- HfIr2Zn(110) slab (space group #225): DFT-r2SCAN vacuum work function 4.62 eV
- Ba3Co(CN)3 (space group P63/m), (10-10) surface, no spin: DFT-r2SCAN E_vac − E_VBM 1.84 eV